## In2TeSe, atomically thin sheet
HSE06@PBE results
remark: doubtful
electron affinity: 3.95 eV

## In2Ga2AlP5(010) surface [Cm], 7.9 Å film
GGA-PBEsol results
electron affinity: 4.14 eV

## Cd4As2S(11-20) surface [P3m1], 6.7 Å film
GGA-PBE results
electron affinity: 3.93 eV

## GeSi2N4(010) surface [P21/m], 7.4 Å film
rSCAN results
electron affinity: 4.86 eV

## Mg3SSeTe [Imm2], (100) surface, 8.5 Å film
PBE+D3(BJ) results
electron affinity: 3.19 eV

## calcium carbide-I(110) surface [I4/mmm], 10.8 Å film
PBEsol+D3 results
electron affinity: 3.57 eV

## boron nitride [P-6m2], atomically thin sheet, 3 layers
r2SCAN+rVV10 results
electron affinity: 1.05 eV
experiment: BN (cubic, F-43m): electron affinity = -0.3 eV

## MgZnSe2, (11-20) thin film, about 8 Å thick ({110} on the underlying cubic axes), with O for the outermost Se
PBE+D3 results
electron affinity: 3.75 eV